Calculated properties

We ran DD-RSH-CAM on NaIF6 (space group R-3, #148) and found that its computed Eg is 7.32 eV. When ZrNbP2 (space group R3m) is calculated with PBEsol, the B0 is 167 GPa. We ran HSE06 on La6Al2O (space group Fm-3m) (-0.75% uniaxial strain along [110]) (remark: without LO-TO splitting) and found that its highest optical phonon frequency at Γ is 308 1/cm. We ran r2SCAN on Pd2Ta3HfSb6 (space group Fmm2, #42) and found that its average volume per atom is 20.8 A^3/atom.